First-principles data

* AlTaO4 [Pbcn], (010) surface, 5.6 Å film: AM05 calculated lowest direct band-gap energy E_dir 4.420 eV
* Al₄AsSb₃ [R3m], (112̄0) surface plane, 8.5 Å thick: r²SCAN CBM depth below vacuum 4.09 eV
* Ge₃Si₇ [Cm], Al_Ge (site 2 of 2), sublattice concentration 1/9: GGA-PBE energy of substitution 0.64 eV
* MgSiN₂ [R3m], (112̄0) surface plane, 4.6 Å thick: GGA-PBE valence band maximum below the vacuum level 5.03 eV